Simulation summary

Q: What does rVV10 give for monoclinic AuAlSSe (#6) (lattice fixed to that of InAlSSe)?
A: The density of states within about 0.2 eV of the Fermi energy is 0.527 states/eV per atom.